- yttrium silver indium telluride (Y3Ag4InTe8) [C2/m, no. 12]: hybrid DFT (HSE06) theoretical smallest direct gap 0.410 eV